Simulation summary

DD-PBE0 on HSE06 geometries run on AlN, N self-interstitial complexed with substitutional B on the Al site, charge 0, spin 1/2, about Cs symmetry, nucleus: N with 1 B at 1.64 Å and 3 Al at 1.91 to 1.95 Å, 2.59 Å from the atom with the most spin, mean of 2 alike finished: isotropic ¹⁴N hfcc = 6.78 MHz, dipolar hyperfine coupling T of ¹⁴N (A∥ = A_iso + 2T) = 1.40 MHz, quadrupolar coupling constant C_Q for nitrogen-14 = 1.46 MHz, Voronoi spin population of the atom = 0.025 electrons